First-principles data

## WO3 (space group Pm-3m)
DFT-PBEsol results
lowest zone-center optical phonon frequency (negative if imaginary): -257.0 cm^-1
ε<sub>∞</sub> (isotropic average): 9.721
expt.: WO3 (P21/c): electronic permittivity 5 (300 K)

## Ta<sub>2</sub>TiC<sub>3</sub> (space group Immm, No. 71), -0.5% isotropic strain within the (010) plane
SevenNet-0 (machine-learned potential) results
E(ε) − E(0): 1.064 meV per atom
mean in-plane stress σ<sub>∥</sub> (positive = tensile): -3.162 GPa